Calculated properties

Compound & Symmetry & Case & Functional & Remark & Result & measured \\
\hline
calcium magnesium copper arsenide CaMgCu2As2 & P-3m1 & - & r2SCAN meta-GGA & - & median energy of optical excitations 2.995 eV & - \\
C20H16Br4FeS8Se8 & P-1 & uniaxially strained by +0.5% along [010] & rVV10 & - & electronic density of states near the Fermi level (within about 0.4 eV) 0.125 states/eV per atom; spin polarization around the Fermi energy -41.96 %; largest on-site spin moment 3.595 μ_B & - \\
magnesium copper arsenide Mg3Cu3As4 & P-43m & - & r2SCAN+D3(BJ) & - & electronic density of states near the Fermi level (within about 0.2 eV) 0.470 states/eV per atom & - \\
Cu2HgSnSTe3 & Cm & uniaxially strained by +2% along [010] & r2SCAN meta-GGA & - & electronic density of states near the Fermi level (within about 0.2 eV) 0.042 states/eV per atom; strain energy 1.926 meV atom⁻¹; tension-positive uniaxial stress 1.160 GPa & - \\
rock-salt BeO & - & - & GGA-PBEsol & - & bulk modulus K 254 GPa & BeO (P63mc): bulk modulus 224 GPa (room temperature or extrapolated to static limit) \\
NiAg4Al5 intermetallic & P3m1 & -1% equibiaxial strain in (0001) & r2SCAN meta-GGA & - & unit-cell parameter a 2.851 Å; lattice parameter c 21.94 Å; crystal density 6.719 g cm⁻³; mean NN distance 2.675 Å; min. Al–1NN distance 2.437 Å; maximum first-shell bond length around aluminum 2.851 Å & - \\
bismuth yttrium iron oxide BiY2FeO6 & R3 & - & MACE-MPA-0 (machine-learned potential) & not the ground state & elastic tensor component C44 48.52 GPa; polycrystalline Poisson's ratio ν (Hill average) 0.350; v_L (polycrystal) 5.596 km/s; polycrystalline shear wave velocity 2.687 km/s; elastic Debye temperature θ_D 370.0 K & - \\
zirconium aluminum silicide Zr6AlSi & P-6m2 & - & PET-OMAD-S (machine-learned potential) & - & bulk modulus K 107 GPa & - \\
NbCo2 intermetallic & P63/mmc & +0.8% equibiaxial strain in (0001) & GGA-PBEsol & - & electronic density of states near the Fermi level (within about 0.4 eV) 1.456 states/eV per atom; spin polarization around the Fermi energy -7.19 %; largest on-site spin moment 0.744 μ_B; strain energy 1.839 meV atom⁻¹; avg. in-plane stress (+ = tension) 3.378 GPa & - \\
potassium indium oxide KInO2 & R-3m & - & r2SCAN meta-GGA & - & mean atomic volume 14.6 Å³ per atom & - \\
C4Br2F6Te & C2/c & at p = 1.5 GPa & rVV10 & - & hole effective mass (harmonic mean over directions) 1.908 m₀ & - \\
BiTeF & P3m1 & - & PBEsol+D3(BJ) & doubtful: it relaxed to a cell whose proportions differ from the given one's by over 8% & ΔE_f -1.14 eV per atom & - \\